β-Si3N4(0001) with NH2 and NH coverages of 6.0 and 6.0 nm⁻², band of the antisymmetric Si-O stretch of O bonded to C and Si (mixed with the skeletal bend at Si bonded to C, N and two O; one mode per cell) at the reacting site after the step N-H* + Si(nPr)(OMe)3 → N-Si(nPr)(OMe)2* + MeOH, 1.5 nm² supercell by r2SCAN+rVV10 (remark: the product may have lower forms) -> mean length of the stretching bonds 1.648 Å, Cartesian force constant between the bond's two atoms (along the bond) 22.6 eV/Å², share of the named motion in the band 40 %
amorphous In-Zn mixed oxide with a molar In-to-Zn ratio of 5:1, Zn atom (bonded to 4 O at 1.89 to 2.15 Å), defect-free, melt-quenched sample 5 by HSE06 on r2SCAN geometries (remark: such values missed their lab check; a learned potential made the glass) -> quadrupole coupling C_Q of ⁶⁷Zn 24.1 MHz
interstitial H at the interface between SiO2 and Si0.5Ge0.5(001) strained to the Si lattice, depth of 1.1 Å in amorphous SiO2 from interface 2, 2 Si neighbor(s) in charge state +1, 1 Si neighbor(s) in charge state -1 by r²SCAN (remark: one site in one model; its rebonding leaves an atom further out short of a bond; its depth differs with its charge; the same calculation in HSE06 missed its lab check) -> transition level above valence band of Si0.5Ge0.5 (0/-1) 0.13 eV
wurtzite AlN, Si_N, defect charge +1, spin magnetic moment 2 μB by GGA-PBEsol (remark: from a small supercell, whose images affect the defect strongly; sensitive to a small gap between the defect's levels) -> on-site force constant of Si (softest direction) 11.3 eV/Å², on-site force constant of Si (intermediate direction) 12.4 eV/Å², on-site force constant of Si (stiffest direction) 15.9 eV/Å²
amorphous HfO2 with 6.7 OH per nm², then modified (added HCl: 0.8 per nm²), recoil ejection of H2O from the surface, whole H2O group kicked along the outward surface normal, 1 O–Hf bond to the surface, group's O atom 0.73 Å below the topmost atom, 1.19 nm² cell, 0 K by r²SCAN (remark: not checked against measurements; a learned potential made the glass) -> frozen-atom removal energy (to take neutral H2O far away with every atom frozen) 2.23 eV
cubic RuAl (Pm-3m, #221), (V_Ru + C_i) complex by GGA-PBEsol (remark: not checked against measurements) -> formation energy relative to that of C's most stable site (extreme Ru-rich limit, where a native defect costs no energy) 2.26 eV, formation energy relative to that of C's most stable site (extreme Al-rich limit, where a native defect costs no energy) 1.12 eV, formation energy relative to that of C's most stable site (chemical potentials midway between their two extremes) 1.69 eV
fluorinated wurtzite ZnO(10-10) with 11.9 F per nm², surface Zn atom (bonded to 3 F and O, and to Cl of the adsorbate; 1.4 Å below the adsorbate-free surface's top heavy atom) beside reacted AlCl3 (split into AlCl2 (on F and O) and Cl (on Zn)), coverage 0.75 × 10¹⁴ cm⁻² by r2SCAN ΔSCF on r2SCAN+rVV10 geometries (remark: its lab check passed, but had no case like this; the surface is metastable, as it has a lower form; other products may be lower) -> core-level Zn 2p3/2 binding-energy shift (relative to the substrate's own line) 0.74 eV, initial-state part of the Zn 2p3/2 shift (relative to the substrate's own line) 0.09 eV, final-state (screening) part of the Zn 2p3/2 shift (relative to the substrate's own line) 0.65 eV
CH3C(CH3)N on η2-CuAl(001) with mixed Al/Cu termination (cell axes ordered b < c < a) by optB88-vdW//rev-vdW-DF2 (remark: the same calculation in rev-vdW-DF2 missed its lab check) -> formation energy (against CH4(g), NH3(g) and H2(g)) 1.37 eV
amorphous Ga-Zn mixed oxide with a molar Ga-to-Zn ratio of 5:1, 13 O atoms (those within 4 Å of the defect) at interstitial H (charge -1; as H on metal; nearest metals Ga at 1.7 Å, Zn at 1.7 Å, Ga at 3.0 Å, Ga at 3.1 Å and Ga at 3.2 Å) by r²SCAN (remark: not checked against measurements; a learned potential made the glass; usually not the lowest form at this charge; includes a lasting rearrangement of the glass; without the cell's charged background, about 0.2 eV higher per unit of positive charge) -> mean initial-state O 1s binding-energy shift (relative to the same atoms without the defect) -0.15 eV
GeSe (amorphous), reaction Ge-Se + HCl → Ge-Cl + H-Se of one molecule with one Ge-Se bond, cleavage of one 2.41 Å bond selected for a low-lying TS, attacked Ge coordinated to 1 Se and 3 Ge, departing Se to 2 Ge, bond angle 113° at that Se by rev-vdW-DF2 on r2SCAN+rVV10 geometries (remark: barely checked against measurements; a learned potential made the glass; probably about 0.2 eV too low, to judge by coupled cluster on molecules; the attacked bond doesn't fully break) -> transition-state energy (relative to the free gas and the empty glass) 0.13 eV, activation barrier (from the molecule's lowest state beside the bond) 0.69 eV
decomposition of Si3H8* to SiH3SiHSiH3* + H* over silicon-terminated tetragonal MoSi2(112) with preadsorbed fluorine (14.5 atoms/nm²), 1.24 nm² surface supercell by harmonic transition-state theory on rev-vdW-DF2 (remark: this method missed its lab check on clean surfaces' barriers; the surface itself rearranges; the layer rearranges into a lower form than its reference; the layer has a lower arrangement that the search missed; counts from the reactant's rearranged layer; may include a further rebuilding of the surface) -> log10 of the forward rate constant in s⁻¹ (200 °C) -1.1, log10 of the forward rate constant in s⁻¹ (300 °C) 1.2, log10 of the forward rate constant in s⁻¹ (400 °C) 2.8
layered hexagonal (held flat) AlN with Mg on 16.7% of the cation sites and Si on 16.7% of the cation sites, clamped to the wurtzite phase's (0001) plane at +3% biaxial strain, one quasi-random Al32Mg8Si8N48 cell by HSE06 on r2SCAN+rVV10 geometries (remark: this method missed its lab check) -> calculated band gap (counting any defect levels) 4.22 eV
bare molybdenum (110) substrate, band of the rock of CH3 bonded to Si (mixed with the rock of CH3 bonded to Mo and Si; the higher in wavenumber of 2 such; one mode per cell) at the reacting site after the step SiMe3(NMe2) → SiMe3* + NMe2*, 1.1 nm² supercell by r2SCAN+rVV10 (remark: such values missed their lab check in r2SCAN+rVV10; the product may have lower forms) -> harmonic wavenumber 819 cm-1, harmonic wavenumber with D in place of H 655 cm-1
Si(111) with every top Si atom bearing a single Br, etch step (*Si)3SiBr + Cl(g) → Si-Cl-Si, with the radical bridging the two atoms whose bond has parted (Cl• breaking the Si-Si back bond), surface unit cell of 1.15 nm² by RPBE//r2SCAN+rVV10 (remark: not checked against measurements; its electronic state is in doubt; without the halogen atom's spin-orbit coupling) -> reaction energy (from the separated reactants to the product) 1.23 eV
interstitial oxygen in amorphous indium gallium zinc oxide (In:Ga:Zn = 2:1:3), average over sites, Fermi energy at the conduction band bottom, with respect to ½O2 by r²SCAN (remark: a learned potential made the glass; not checked against measurements, and a related check on crystals missed) -> formation energy (charge -2) -0.62 eV
single Co atom adsorbed on a pseudomorphic Mo bilayer on Ta(110) by transition-state theory on r2SCAN+rVV10 (remark: not checked against measurements; the added element's arrangement is assumed) -> rate per path of hopping in the easiest direction (25 °C) 160000 s⁻¹, rate per path of hopping in the easiest direction (100 °C) 4.2e+06 s⁻¹, rate per path of hopping in the easiest direction (250 °C) 1.8e+08 s⁻¹, rate per path of hopping in the easiest direction (400 °C) 1.5e+09 s⁻¹
pristine TiN(100), Cl atom (bonded to Ta) of intact adsorbed TaCl5, coverage 0.86 × 10¹⁴ cm⁻² by PBEsol ΔSCF on r2SCAN+rVV10 geometries (remark: not checked against measurements; a charge-transfer final state, so the main line may lie higher) -> core-level Cl 2p3/2 binding-energy shift (relative to Cl bonded to Ta in gaseous TaCl5, a mean over 5 such atoms, after adding the adsorbate-free surface's work function) -5.07 eV
rocksalt MgO, (B_Mg + Al_Mg) complex, q = +1, S = 1/2, approximate Cs symmetry by DD-PBE0 on HSE06 geometries -> net spin on all the Al atoms 0.00 electrons, net spin on all the B atoms 0.68 electrons, net spin on all the Mg atoms 0.04 electrons, net spin on all the O atoms 0.28 electrons
orthorhombic TiSi (Pnma, #62), niobium impurity atoms dissolved, Δμi ≤ 0 and vacancy E_f ≥ 0 as the only bounds on the rich limits, no limits from other compounds by optB86b-vdW on r2SCAN geometries (remark: the same calculation in r2SCAN missed its lab check) -> equilibrium activation energy of diffusion by Ti vacancies, from its most stable site (Ti-rich) 6.91 eV, equilibrium activation energy of diffusion by Ti vacancies, from its most stable site (Si-rich) 5.36 eV
cubic AuAl2 (Fm-3m, #225), Cd_Au, Δμi ≤ 0 and vacancy E_f ≥ 0 as the only bounds on the rich limits, no limits from other compounds by optB86b-vdW on r2SCAN geometries (remark: not checked against measurements) -> solution energy (Au-rich, Cd from bulk Cd) 2.13 eV, solution energy (Al-rich, Cd from bulk Cd) 0.81 eV
SiBr3Cl on (010)-oriented ScSi with a mixed Sc/Si terminating layer (crystal axes chosen so that c < a < b) by detailed balance with unit sticking on optB88-vdW//rev-vdW-DF2 (remark: the same calculation in rev-vdW-DF2 missed its lab check on binding energies) -> log10 of the desorption rate constant in s⁻¹ (200 °C) -19.8, log10 of the desorption rate constant in s⁻¹ (300 °C) -13.6, log10 of the desorption rate constant in s⁻¹ (400 °C) -9.3
hydroxylated α-Al2O3 (0001) facet with bridge-bonded OH at a surface concentration of 15.3/nm², N atom (in a molecule with no bond to the surface; bonded to 2 C and Hf; accepting an H bond from O; one of 4 alike) of intact adsorbed Hf(NEtMe)4, coverage 0.73 × 10¹⁴ cm⁻² by HSE06 ΔSCF on r2SCAN+rVV10 geometries (remark: its lab check passed, but had no case like this) -> core-level N 1s binding energy (from the vacuum level of the adsorbate-free surface, calibrated to one measured line) 402.27 eV
diamond-cubic Ge (Fd-3m), C on Ge's site next to interstitial H, at the measured lattice, charge 0, C3v symmetry, atom: the defect's C, with 1 H and 3 Ge as neighbours by r²SCAN -> single-atom (Einstein) wavenumber (stiffest axis, with all other atoms held) 860 cm-1, single-atom (Einstein) wavenumber (middle axis, with all other atoms held) 559 cm-1, single-atom (Einstein) wavenumber (softest axis, with all other atoms held) 559 cm-1
ordered Hf0.5Zr0.5O2 (Pc, #7), (Y_Hf + Mg_Hf) complex, polar orthorhombic phase, Hf and Zr in alternate (001) planes, charge -1, atom: Y with 7 O at 2.14 to 3.05 Å, part of the defect by HSE06 ΔSCF on r2SCAN geometries (remark: such values missed their lab check, which had only other elements) -> core-level Y 3d binding-energy shift (relative to Y on Hf's site at charge -1) 0.33 eV